First-principles data

| crystal | system | functional | remark | result |
|---|---|---|---|---|
| α-quartz SiO2(0001) terminated by geminal silanols at 9.7 per nm² | reaction O-H* + AlMe3 → O-AlMe2* + CH4 (first ligand exchange), cell cross-section 1.44 nm² parallel to the surface | RPBE//r²SCAN+rVV10 | not checked against measurements | adsorption energy before reaction (negative if bound) 0.09 eV; reaction energy (from the separated reactants to the separated products) -1.54 eV; reaction energy (from the separated reactants to the separated products, at the best site found) -1.98 eV; reaction energy (from the separated reactants to the adsorbed products, before desorption) -1.39 eV; desorption energy of the gaseous product -0.15 eV |
| H/Ge(111) | reaction Ga(CH3)3(g) + H* → Ga(CH3)2* + CH4(g) (exchange with a surface group; the two bonds swap partners) at a surface Ge atom, cell cross-section 1.25 nm² parallel to the surface | HSE06-D3(BJ)//r²SCAN+rVV10 | not checked against measurements | adsorption energy before reaction (negative if bound) -0.54 eV; reaction energy (from the separated reactants to the separated products) -1.26 eV; reaction energy (from the separated reactants to the adsorbed products, before desorption) -1.43 eV; desorption energy of the gaseous product 0.17 eV |
| H/Si(100)-(2×1) with one H at each end of every dimer | reaction Si-H* + SiH2(NEt2)2 → Si-NEt2* + SiH3(NEt2) (ligand's swap with surface hydrogen), calculated in a cell of 1.18 square nanometers | RPBE//r²SCAN+rVV10 | not checked against measurements | adsorption energy before reaction (negative if bound) 0.50 eV; reaction energy (from the separated reactants to the separated products) 0.54 eV; reaction energy (from the separated reactants to the adsorbed products, before desorption) 0.79 eV; desorption energy of the gaseous product -0.25 eV |